Calculated properties

HSE06 gives Cd1 Mg1 O4 Zn2 (P3m1) a calculated direct band gap of 2.001 eV.

HSE06@PBE gives the (100) surface of Cd1 S2 Se1 Zn2 (I-4m2) (4.0 Å slab) a calculated direct band gap of 3.244 eV.